First-principles data

Calculations on ordered NbW0.5Mo0.5Se4 (Imm2) (biaxially strained by +3% in the (010) plane, cell otherwise fixed) with PBE+D3(BJ) yield an energy relative to the unstrained cell of 22.21 meV/atom and a mean in-plane stress, positive in tension of 5.641 GPa.
Calculations on NiPdGeSi (Pm) (biaxially strained by -1% in the (100) plane) with MACE-MPA-0 (machine-learned potential) yield an energy relative to the unstrained cell of 1.670 meV/atom and a mean in-plane stress, positive in tension of -1.901 GPa.
With PBE+D3(BJ), we obtain for ordered ZrS0.5Se0.5Te (P3m1) (uniaxial strain ε = -1% along [1-100]) an energy relative to the unstrained cell of 0.630 meV/atom and a uniaxial stress, positive in tension of -0.676 GPa.
With Vashishta (force field), we obtain for SiO2 (silica) (C222_1) (biaxially strained by -4.5% in the (100) plane, cell otherwise fixed) an energy relative to the unstrained cell of 14.30 meV/atom and a mean in-plane stress, positive in tension of -3.901 GPa.
With GFN1-xTB (tight binding), we obtain for ordered Ga1.5Al0.5O3 (Cm) (biaxially strained by +1.6% in the (001) plane, cell otherwise fixed) an energy relative to the unstrained cell of 4.953 meV/atom and a mean in-plane stress, positive in tension of 4.313 GPa.
With PBEsol, we obtain for LuLaRu6Si4 (P6/mmm) (biaxially strained by -3% in the (0001) plane, cell otherwise fixed) (remark: doubtful) an energy relative to the unstrained cell of 42.53 meV/atom.
With PET-OMat-S (machine-learned potential), we obtain for HfMoN2 (Imm2) (uniaxial strain ε = -0.5% along [100]) an energy relative to the unstrained cell of 0.303 meV/atom and a uniaxial stress, positive in tension of -1.718 GPa.
Calculations on ordered Ba0.5Sr0.5F2 (P4/nmm) (biaxially strained by +1% in the (001) plane, cell otherwise fixed) with LDA yield an energy relative to the unstrained cell of 2.018 meV/atom and a mean in-plane stress, positive in tension of 1.887 GPa.
Calculations on Ti4AlN3 (P63/mmc) (+2.4% uniaxial strain along [11-20]) with PET-MAD-S 1.6 (machine-learned potential) yield an energy relative to the unstrained cell of 6.107 meV/atom and a uniaxial stress, positive in tension of 7.211 GPa.
Calculations on calcite-type nickel carbonate (biaxially strained by +1% in the (0001) plane) with SevenNet-0 (machine-learned potential) yield an energy relative to the unstrained cell of 1.601 meV/atom and a mean in-plane stress, positive in tension of 2.765 GPa.
With MACE-MPA-0 (machine-learned potential), we obtain for one-dimensional long-period superstructure PdCu3 (P4/mmm) (under +5.4% shear between [001] and [100]) an energy relative to the unstrained cell of 9.796 meV/atom and a shear stress of 4.512 GPa.
Calculations on GeSi2 (P-3m1) (biaxially strained by +3.6% in the (0001) plane) with PBE yield an energy relative to the unstrained cell of 30.81 meV/atom and a mean in-plane stress, positive in tension of 5.984 GPa.
Calculations on SiGe (P21/m) (+2.4% biaxial strain in the (001) plane) with PBE yield an energy relative to the unstrained cell of 13.32 meV/atom and a mean in-plane stress, positive in tension of 3.893 GPa.
Calculations on ordered Zr0.5Hf0.5Mo2N3 (P-3m1) (ε = -3% along [0001], all other strain components zero) with PET-MAD-S 1.6 (machine-learned potential) yield an energy relative to the unstrained cell of 18.72 meV/atom and a uniaxial stress, positive in tension of -19.13 GPa.
With rigid-ion Morse (force field), we obtain for Sn2GeSiO8 (Pm) (+1.5% biaxial strain in the (001) plane) an energy relative to the unstrained cell of 5.225 meV/atom and a mean in-plane stress, positive in tension of 5.306 GPa.
With PET-OMat-S (machine-learned potential), we obtain for ZrTiO4 (I-4m2) (+1.5% biaxial strain in the (001) plane) an energy relative to the unstrained cell of 4.745 meV/atom and a mean in-plane stress, positive in tension of 3.842 GPa.
Calculations on ordered Ge0.25Si0.75O2 (Immm) (biaxially strained by +1.5% in the (010) plane) with PET-OMat-S (machine-learned potential) yield an energy relative to the unstrained cell of 8.062 meV/atom and a mean in-plane stress, positive in tension of 9.758 GPa.
Calculations on a sheet of BiInSe3 (-0.8% biaxial strain in its plane) with PBE yield an energy relative to the unstrained cell of 1.029 meV/atom and a mean in-plane stress, positive in tension of -0.721 N/m.
Calculations on AlGa2N3 (Imm2) (biaxially strained by +1.5% in the (001) plane) with PET-OMat-S (machine-learned potential) yield an energy relative to the unstrained cell of 4.199 meV/atom and a mean in-plane stress, positive in tension of 3.877 GPa.
Calculations on LiAgTa2O6 (R3) (biaxially strained by -3% in the (0001) plane, cell otherwise fixed) with PBE yield an energy relative to the unstrained cell of 21.06 meV/atom and a mean in-plane stress, positive in tension of -9.717 GPa.
With PET-OMat-S (machine-learned potential), we obtain for InAl2N3 (Cmc2_1) (uniaxial strain ε = +0.75% along [001]) an energy relative to the unstrained cell of 0.485 meV/atom and a uniaxial stress, positive in tension of 1.719 GPa.
Calculations on Ba2Sn (Pnma) (uniaxial strain ε = +1.5% along [001]) with RPBE yield an energy relative to the unstrained cell of 0.916 meV/atom and a uniaxial stress, positive in tension of 0.417 GPa.
Calculations on HfTiN2 (P-6m2) (-1% uniaxial strain along [1-100]) with CHGNet 0.3.0 (machine-learned potential) yield an energy relative to the unstrained cell of 0.504 meV/atom and a uniaxial stress, positive in tension of -1.636 GPa.
Calculations on BC2N (P2221) (-2.4% biaxial strain in the (010) plane, other dimensions held) with PBE yield an energy relative to the unstrained cell of 22.15 meV/atom and a mean in-plane stress, positive in tension of -26.27 GPa.
With SevenNet-l3i5 (machine-learned potential), we obtain for Zr2CoCu (Pm) (uniaxial strain ε = -0.75% along [001]) an energy relative to the unstrained cell of 0.106 meV/atom and a uniaxial stress, positive in tension of -0.267 GPa.
With MACE-MPA-0 (machine-learned potential), we obtain for ordered Mg0.5Zn0.5O (P3m1) (biaxially strained by -0.8% in the (0001) plane) an energy relative to the unstrained cell of 0.985 meV/atom and a mean in-plane stress, positive in tension of -1.678 GPa.
Calculations on Co4NiAl5 (P4/m) (biaxially strained by -2.4% in the (001) plane) with SevenNet-0 (machine-learned potential) yield an energy relative to the unstrained cell of 7.380 meV/atom and a mean in-plane stress, positive in tension of -4.114 GPa.
Calculations on wurtzite zinc sulfide (ε = +2.4% along [11-20], all other strain components zero) with PBEsol yield an energy relative to the unstrained cell of 3.890 meV/atom and a uniaxial stress, positive in tension of 2.889 GPa.
With PBEsol, we obtain for ordered Zn0.5Hg0.5S0.5Te0.5 (Pmm2) (under +4.5% shear between [100] and [001]) an energy relative to the unstrained cell of 4.461 meV/atom and a shear stress of 1.208 GPa.
With PET-OMAD-S+D3(BJ) (machine-learned potential), we obtain for ordered SnS1.5Se0.5 (P3m1) (biaxially strained by +1.5% in the (0001) plane) an energy relative to the unstrained cell of 4.184 meV/atom and a mean in-plane stress, positive in tension of 1.976 GPa.
With r²SCAN+rVV10, we obtain for Sn2PI (Pmc2_1) (biaxially strained by -2.25% in the (100) plane, cell otherwise fixed) (remark: doubtful: it includes the strain energy of another functional's geometry) an energy relative to the unstrained cell of 3.972 meV/atom.
With PET-OMAD-S (machine-learned potential), we obtain for NbTi3Si2Ge2 (Pmmm) (uniaxial strain ε = -2% along [001]) an energy relative to the unstrained cell of 1.899 meV/atom and a uniaxial stress, positive in tension of -1.560 GPa.